Simulation summary

HSE06 predicts that a Fe<sub>5</sub>O<sub>8</sub>(100) slab in No. 12 (14.3 Å thick layer) (remark: doubtful: the run may have ended in a false, metastable or unconverged electronic or spin state) has a total magnetic moment per atom of 1.28 μ_B/atom.
PBEsol predicts that VFe3 in Fmmm (remark: doubtful) has a total magnetic moment per atom of 1.30 μ_B/atom.